First-principles data

VLiCs₂I₆ (space group No. 164) was studied in optB86b-vdW, where its electronic density of states near the Fermi level (within about 0.2 eV) equals 0.704 states/eV per atom, its spin polarization near the Fermi level equals 100 % and its largest local magnetic moment (spin contribution) equals 1.969 μB.

Within HSE06, Al₃CuAg₂ (space group No. 123) is found to have an electronic density of states near the Fermi level (within about 0.2 eV) of 0.296 states/eV per atom.

Within PBEsol+SOC, ordered LuIn₀.₅Ga₀.₅ (space group No. 123) (remark: doubtful) is found to have an electronic density of states near the Fermi level (within about 0.2 eV) of 0.579 states/eV per atom.

WC-type molybdenum monocarbide was studied in TM, where its electronic density of states near the Fermi level (within about 0.2 eV) equals 0.207 states/eV per atom and its mean magnitude of the group velocity on the Fermi surface equals 5.602 10⁵ m/s.

Within PBEsol, Co₃Ge₂Se₂ (space group No. 166) is found to have an electronic density of states near the Fermi level (within about 0.2 eV) of 0.666 states/eV per atom.

Pt₃V₂ (space group No. 71) (4.5 GPa) was studied in LDA, where its electronic density of states near the Fermi level (within about 0.2 eV) equals 0.823 states/eV per atom.

Ga₂Pt₂ScIn (space group No. 164) (2.5 GPa) was studied in revTPSS, where its electronic density of states near the Fermi level (within about 0.2 eV) equals 0.438 states/eV per atom.

Within r2SCAN, Ni₃Sb₄ (space group No. 12) is found to have an electronic density of states near the Fermi level (within about 0.2 eV) of 0.468 states/eV per atom.